Simulation summary

According to GGA-PBEsol, monoclinic ordered Cd<sub>0.125</sub>Hg<sub>0.125</sub>Zn<sub>0.75</sub>Te<sub>0.375</sub>Se<sub>0.625</sub> in Cm has an energy of mixing from CdHgZn6Te8 and CdHgZn6Se8 in the Cm structure of 22.42 meV/atom.